First-principles data

DFT (r2SCAN) predicts that EuAgRb₂F₆ (space group P1̄) has an electric field gradient Vzz at Rb of -3.04 ×10²¹ V/m², a Rb quadrupolar asymmetry parameter ηQ of 0.50, an absolute value of eQV_zz/h at the rubidium nucleus of 9.81 MHz, a highest nuclear quadrupole resonance frequency of rubidium of 5.11 MHz, an electric field gradient Vzz at Ag of 1.03 ×10²¹ V/m² and an Ag quadrupolar asymmetry parameter ηQ of 0.59.